First-principles data

Within HSE06 on r²SCAN geometries, an O atom (bonded to 1 In and 2 Ga; to 1 In, 2 Ga and 1 Zn without the defect; 2.89 Å from the defect) at an O vacancy (charge +2; the missing O was bonded to 2 Ga and 1 Zn; nearest metals Ga at 2.5 Å, Ga at 2.9 Å, Zn at 3.0 Å, Ga at 3.6 Å and In at 3.8 Å) in underdense amorphous InGaZnO$_{4}$ of density 4.75 g/cm³ (remark: such values missed their lab check; a learned potential made the glass) is found to have a nuclear quadrupole coupling constant C_Q of ¹⁷O of -3.90 MHz.